DFT results

PBEsol predicts that FePt4Zn [P4/mmm] (remark: without LO-TO splitting) has a highest zone-center phonon of 263 cm-1.
HSE06+D3(BJ) gives Zr_Ta in Ta2CSb2 [R-3m] (site fraction 1/14) a density of states within about 0.4 eV of the Fermi level of 0.367 states/eV per atom.
r2SCAN+D3(BJ) gives InAlSe3 [R3m] (remark: without LO-TO splitting) a highest zone-center phonon of 428 cm-1.
OFR2 predicts that LaScMn6Rh6P8 [P-6m2] (remark: doubtful: it includes the strain energy of another functional's geometry) has a formation energy of -0.78 eV/atom.
PBEsol+SOC predicts that the (1 1 1) face of Mn3Ir [Pm-3m] (8.2 Å thick layer) (remark: doubtful: the cells may be in different spin or electronic states, so their differences needn't come from the stated change) has a magnetic moment of 0.08 μB/atom.
vdW-DF3-opt1 predicts that Ca2AuZn4Si3 [P-4m2] has a density of states within about 0.4 eV of the Fermi level of 0.262 states/eV per atom.
r2SCAN+SOC predicts that Ca3STe2 [P6_3/mmc] has a hole mass (harmonic mean over directions) of 0.366 m_e.
AM05 predicts that MoWTl2O8 [Immm] has a density of states within about 0.4 eV of the Fermi level of 0.319 states/eV per atom and an energy of mixing from MoTlO4 and WTlO4 in the Cmmm structure of -4.112 meV/atom.
PBEsol+DMFT gives Ta4NiPt3Si4 [P-43m] a largest lasting moment of a d shell in the paramagnet of 0.055 μB, a largest instantaneous moment of a d shell of 1.028 μB and a mass enhancement of the quasiparticles of 1.013.
HSEsol predicts that the (1 0 0) face of Ba2Ca2SbBiS [I4mm] (10.4 Å thick layer) has an ionization potential of 3.15 eV.
r2SCAN predicts that CoGa2 [Fddd] has a volume of 14.0 Å³/atom.
HISS gives the (010) surface of CsZnInP2 [C2/m] (4.2 Å film) an ionization potential of 4.48 eV.